{"compound": "TiC", "space_group": "Fm-3m", "system": "Y migration by the vacancy mechanism, on Ti's site, paired with a vacancy of Ti", "method": "PBEsol on r2SCAN geometries", "remark": "not checked against measurements; an upper bound; a lower path may be missing; activation energies built on it missed their lab check", "barrier to long-range 3D migration [eV]": 5.67, "maximum saddle-point energy of the dopant-moving jumps, with the lowest dopant–vacancy pair as zero [eV]": 5.67}
{"compound": "MFM capacitor at V = 0 (film: Pca21 HfO2 (111), both electrodes: Co (0001))", "system": "film thickness: 6 cation planes, electrodes: hcp Co strained to the film, interfaces: abrupt, single domain, P reference: cubic fluorite", "method": "PBEsol on r2SCAN+rVV10 geometries", "remark": "the same calculation in HSE06 missed its lab check; an electrode reconstructed", "electron barrier height for polarization directed away from the interface [eV]": 1.71, "electron barrier Φe at the interface with positive bound polarization charge [eV]": 1.81, "p-type SBH (polarization away from the interface) [eV]": 2.66, "EF − EV at the interface that the polarisation points towards [eV]": 2.57}